{"formula": "Li5BO4", "sg": "Aea2", "xc": "r²SCAN+rVV10", "ΔEf [eV atom⁻¹]": -2.2}
{"formula": "NiMn2Ca2As3", "sg": "P6_3/mmc", "xc": "r²SCAN", "ΔEf [eV atom⁻¹]": -0.9}
{"formula": "Ta3CN", "sg": "P3m1", "xc": "r²SCAN", "ΔEf [eV atom⁻¹]": -0.8}
{"formula": "1T-Nb2CS2", "xc": "optB86b-vdW", "ΔEf [eV atom⁻¹]": -1.0}